Simulation summary

scalar-relativistic ωB97M-V run on isolated Ca⁰–Kr⁰ atom pair, lowest state identified, atoms colliding head-on, vs. initial relative kinetic energy (remark: not checked against measurements) finished: r_min(E = 1000 eV) = 0.546 Å, r_min(E = 3000 eV) = 0.3757 Å